Calculated properties

Compound, Symmetry, Case, Method, Remark, Result
inverse spinel TiCo2O4, Imma, -, r²SCAN+U and HSE06, -, position of the strongest infrared absorption band 262 cm-1; infrared intensity IIR of the strongest IR-active phonon 1707 km/mol; total integrated IR intensity 7141 km/mol; highest polar longitudinal optical phonon frequency 736 cm-1
CrW3P6O24, P1, -, HSE06, -, electronic dielectric constant 3.34; refraction index 1.83; optical birefringence 0.034; sub-bandgap reflectance 0.086; electronic polarisability 48.4 Å³ per formula unit
BaP3, C2/m, electron transport, HSE06 + SOC, -, thermopower at 300 K for a doping level of 1e+18 cm⁻³ -448 μV K⁻¹; thermopower at 300 K for a doping level of 1e+19 cm⁻³ -253 μV K⁻¹; thermopower at 300 K for a doping level of 1e+20 cm⁻³ -83 μV K⁻¹
NiPd3Si4, P21/m, at 600 K, r2SCAN, "metallic, and in good metals electrons carry most of the heat; by r2SCAN, their part is 44 W/(m K) at 300 K; the lattice part leaves out scattering by electrons, so may be too high", lattice thermal conductivity 2.4 W/mK; lattice thermal conductivity without isotope scattering 2.4 W/mK; κ_lat (grain size 100 nm) 1.9 W/mK; lattice contribution to the thermal diffusivity 0.85 mm²/s; constant-volume heat capacity 2.86 MJ/(m³ K); heat-capacity-weighted anharmonic linewidth (% of frequency) 3.7